Computed values

At the DD-PBE0 on HSE06 geometries level, the complex formed by Cl replacing O and N replacing O in monoclinic ZrO2 (space group P2_1/c, No. 14) (charge -1, spin 1/2, on the O site with 4 Zr at a mean 2.21 Å and the O site with 3 Zr at a mean 2.09 Å, about C1 symmetry, nucleus: Zr with 7 O at 2.04 to 2.31 Å, 3.27 Å from the atom with the most spin) (remark: hardly checked against measurements for such a metal; much of the isotropic part may be the PAW potential's error; the isotropic part is numerically unsure by about 3 MHz; the orbital term is left out, and may be large; the isotropic part lacks core polarization) shows an isotropic ⁹¹Zr HFCC of 4.50 MHz.